TPSS gives Ag2HgSiSeTe3 (P1) (remark: doubtful: it includes the strain energy of another functional's geometry) a formation energy from the elements of -0.04 eV/atom.
DFT-r2SCAN predicts that Ba3LiMg4 (P4/mmm) has a formation energy from the elements of 0.00 eV/atom.
DFT-r2SCAN predicts that Pb3ZnSTe3 (R3m) has a formation energy from the elements of -0.40 eV/atom.
rSCAN predicts that RbAuF6 (R-3m) (remark: doubtful: it includes the strain energy of another functional's geometry) has a formation energy from the elements of -1.59 eV/atom.